Calculations on VNIF3 (P-1) with PET-MAD-S 1.6+D3(BJ) (machine-learned potential) yield a cell volume per atom of 18.3 A^3/atom.